First-principles data

tetragonal AgAlSiO₄ (I4̄, No. 82) by B1WC → computed band gap E_g 3.78 eV